Crystal  Case  Method  Remark  Result
Pt in place of one Ni atom 2.1 Å below the Al/Ni-terminated NiAl(110) surface  -  rev-vdW-DF2  this method missed its lab check on pure metals  incorporation energy of Pt in place of Ni with respect to crystalline Pt and ferromagnetic crystalline Ni -0.59 eV; segregation energy E$_{seg}$ with respect to the same type of site at a depth of 4.2 Å (negative if this site is favoured) -0.14 eV
Ce-doped t-Hf$_{0.5}$Zr$_{0.5}$O$_{2}$ (P42/nmc, 12.5% Ce on cation sites)  Hf$_{14}$Zr$_{14}$Ce$_{4}$O$_{64}$ SQS supercell, one configuration, matched to the polar phase's (111) plane at -2% biaxial strain, own lowest-energy orientation  DFT-PBEsol  not checked against measurements; the tetragonal cell is distorted, and is tetragonal only on average  direction-averaged optical permittivity 5.64
gas-phase EI fragmentation pathway BHCl$_{2}$ + e⁻ → BCl$_{2}$ + H⁺ + 2e⁻  -  ωB97M-V//ωB97X-D3(BJ)  not checked against measurements  thermodynamic threshold energy at 0 K 17.96 eV
OH-terminated β-Ga$_{2}$O$_{3}$(010) with 5.8 terminal OH/nm² plus 5.8 bridging OH/nm²  reaction O-H* + SnI4 → O-SnI3* + HI (first ligand exchange), A = 1.37 nm² per surface cell  r2SCAN+rVV10  -  zero-point correction to the activation barrier (from an intermediate) -0.14 eV; zero-point vibrational contribution to the energy of the activated complex, relative to the separated reactants -0.12 eV; change in the pre-reaction adsorption energy on including ZPE 0.01 eV; ΔZPE of reaction (separated reactants → separated products) -0.16 eV